With r2SCAN+rVV10, we obtain for the etch step NF3(g) → 3 F (each on 1 Ga) + N (on 1 N), which frees N2, with the surface's Ga-N formed, and Ga-N and Ga-N parted (NF3 breaking its N-F bond) on bare GaN(10-10) (0.99 nm² cell) (remark: charges from the smooth valence density) a Bader charge of the reacting Ga atom at the transition state of 1.63 e and a Bader charge of the reacting F atom at the transition state of -0.43 e. Calculations on the etch step *AsH + HI(g) → I (on 1 Ga) + *AsH-H (HI splitting its H-I bond) on GaAs(110), with one OH on each top Ga and one H on each top As (1.35 nm² cell) with r2SCAN+rVV10 (remark: the saddle covers only a later part of the step; the surface is metastable, as it has a lower form) yield a Bader charge of the reacting Ga atom at the transition state of 0.76 e, a Bader charge of the reacting As atom at the transition state of -0.17 e, a Bader charge of the reacting I atom at the transition state of 0.08 e and a Bader charge of the reacting H atom at the transition state of -0.06 e.